Calculated properties

compound & system & theory & remark & principal ¹¹B hyperfine value (smallest in size) [MHz] & principal ¹¹B hyperfine value (middle in size) [MHz] & principal ¹¹B hyperfine value (largest in size) [MHz] & core-polarization part of the isotropic ¹¹B hyperfine coupling [MHz] \\
\hline
zinc-blende boron nitride & Cu-for-B substitution, charge +1, spin 3/2, about Td symmetry, nucleus: B with 4 N at 1.54 to 1.57 Å, 2.61 Å from the atom with the most spin, mean of 12 alike & HSE06 hybrid DFT & in a test radical the isotropic part was over 25% off the all-electron value & -2.15 & -4.54 & -5.33 & 0.26 \\